| Crystal | Space group | System | Theory | Remark | Result |
|---|---|---|---|---|---|
| K₂Pd₅AlAs₂ | I4/mmm, No. 139 | - | r2SCAN | - | density ρ 6.55 g/cm³; formation energy with respect to competing phases 3 meV atom⁻¹; cohesive energy (E_coh) 3.75 eV/atom; electronic DOS g(E_F) 0.36 per eV per atom |
| Sn₃Ta₇O₂₀ | C2/c, No. 15 | neutral oxygen vacancy defect, O-rich | r2SCAN | - | defect formation energy 5.01 eV |
| (SF₆)(F₂) | P1̄, No. 2 | (011)-oriented surface | r2SCAN+rVV10 | - | γ_surf 0.10 J/m^2 |
| BaPd₂Sn | Pmmn, No. 59 | - | r2SCAN | - | modulus of elasticity in shear 18 GPa; modulus of elasticity in tension 48 GPa |
| spinel Sn₂GeN₄ | - | - | r2SCAN+rVV10 | - | density ρ 7.27 g/cm³; formation energy with respect to competing phases 106 meV atom⁻¹; cohesive energy (E_coh) 4.30 eV/atom |
| Pt₂In₃ | P3̄m1, No. 164 | - | the RPA on formation and cohesion (on r2SCAN's orbitals) | - | RPA cohesive energy 4.28 eV/atom |
| Zn₃Sn₃Sb₆O₁₆ | Pccm, No. 49 | - | r2SCAN | - | density ρ 5.76 g/cm³; formation energy with respect to competing phases 68 meV atom⁻¹; cohesive energy (E_coh) 4.15 eV/atom |
| TlSbO₃ | R3̄, No. 148 | - | the study of doping limits (r2SCAN+rVV10, against HSE06's band edges) | - | E_pin(p-type) − E_VBM 0.31 eV; n-type doping limit below the conduction band minimum 0.28 eV |
| Pb₈Zr₆TaMoO₂₄ | R3, No. 146 | - | r2SCAN | - | formation enthalpy -2.55 eV/atom |
| Th5Ge3 | P63/mcm | - | r2SCAN | - | modulus of elasticity in shear 42 GPa; modulus of elasticity in tension 108 GPa |
| Sc₆Ge₇Br | Cmcm, No. 63 | - | r2SCAN+rVV10 | - | bulk modulus K 71 GPa |
| Co₃Ni₈IrSb₁₂ | P3̄1m, No. 162 | - | r2SCAN | - | density ρ 9.24 g/cm³; cohesive energy (E_coh) 3.91 eV/atom; electronic DOS g(E_F) 0.52 per eV per atom |
| Tl₂Ag₇Zn₁₆Al₇Te₃₂ | Cm, No. 8 | - | HSEsol | - | theoretical band gap including spin-orbit coupling 1.43 eV; density ρ 5.73 g/cm³; formation energy with respect to competing phases 29 meV atom⁻¹ |
| BaCN₂ | I4/mcm, No. 140 | - | r2SCAN | - | cell volume per atom 16.3 A^3/atom |
| (131̄) Cs₁₂Ag₆Bi₅ICl₃₆ surface | C2/m, No. 12 | - | r2SCAN | - | γ_surf 0.16 J/m^2 |
| PdPt2RhSe4I2F2 | Pm | - | rev-vdW-DF2 | - | cell volume per atom 22.3 A^3/atom |
| CdHf₂Zr₂N₃ | P6₃/mmc, No. 194 | - | r2SCAN | - | bulk modulus K 184 GPa |
| Be₃Ga₄Si₃B₂N₁₂ | Pc, No. 7 | - | HSE06 | - | theoretical smallest valence-to-conduction band separation at the same k-point 5.97 eV; theoretical band gap including spin-orbit coupling 5.96 eV; density ρ 4.60 g/cm³; formation energy with respect to competing phases 107 meV atom⁻¹ |
| stetindite (CeSiO₄) | - | - | DD-r2SCANH with spin-orbit coupling | - | bandgap difference (lowest direct − fundamental, DD-r2SCANH) 0.06 eV |
| BaWS₄ | I4₁/acd, No. 142 | - | r2SCAN+rVV10 | - | modulus of elasticity in shear 6 GPa; modulus of elasticity in tension 17 GPa |
| Al₂WO₆ | P321, No. 150 | - | r2SCAN+U | - | cell volume per atom 9.6 A^3/atom |
| KLi5Nb6O12 | P63/mmc | - | r2SCAN | - | cell volume per atom 10.0 A^3/atom |
| (213) Li₂PbTeO₆ surface | Pnn2, No. 34 | - | r2SCAN+rVV10 | may be polar | γ_surf 1.25 J/m^2 |
| Cd₂PCl | I4̄2d, No. 122 | - | HSE06+D3 | - | cell volume per atom 26.9 A^3/atom |